First-principles data

CaMnI4 in C2/m / r2SCAN+rVV10 / calculated energy band gap 2.60 eV
Bi1 N1 O1 Th2 in Cmme, orthorhombic / r2SCAN+rVV10 / mean atomic volume 21.5 Å^3/atom
Np1 Os1 Pt1 in Cm, monoclinic / PBE / spontaneous magnetization 0.75 T / absolute spin polarisation at the Fermi level 69 % / FM stabilisation energy against the most favourable competing order 23 meV per magnetic atom
Zr5AgIn3 in P63/mcm / r2SCAN (remark: the magnetic order is undecided) / magnetic moment per atom 0.00 μ_B/atom
Au1 La1 Sn1 in P6_3mc, hexagonal, temperature: 300 / PET-OMat, anharmonic (SCPH), on a structure that the potential relaxed and DFT didn't / lowest static phonon frequency in the supercell at 300 K (SCPH, machine-learned potential) 23 cm-1 / static ω of the softest cell-doubling phonon (T = 300 K, SCPH, ML potential) 24 cm-1 / lattice anharmonicity σ from SCPH calculations at 300 K with a machine-learned force field 0.23 / vibrational free energy at 300 K from SCPH with a machine-learned potential -68.6 meV/atom / onset temperature of phonon stability (SCPH, ML potential) 0.0 K
GdHg3 in Pm-3m / r2SCAN / heat of formation -0.38 eV atom⁻¹
Mn1 Rb2 S4 Ta1 in P4_222, tetragonal / a test of r2SCAN+rVV10's magnetic order (no splitting calculated) / HSE06-calculated average altermagnetic (AM) splitting of opposite-spin bands 0.000 eV
K3 Se4 V1 in I-43m, cubic / PBE / crystallographic density Dx 3.10 g/cm3 / atomisation energy per atom 3.34 eV atom⁻¹
Cs1 O8 P2 Ru1 in C2/m, monoclinic / r2SCANh / mean atomic volume 15.4 Å^3/atom
LiPbInO4 in Imma / HSE06 / calculated energy band gap 2.59 eV
Br4 Cs2 O2 U1 in P2_1/c, monoclinic / r2SCAN / shear modulus G 4 GPa / Young's modulus 12 GPa
As4 Au2 Sr3 Zn2 in P-3m1, trigonal / r2SCAN / crystallographic density Dx 6.85 g/cm3 / energy relative to competing phases 20 meV/atom / atomisation energy per atom 3.35 eV atom⁻¹ / electronic density of states at the Fermi level N(EF) 0.03 per eV per atom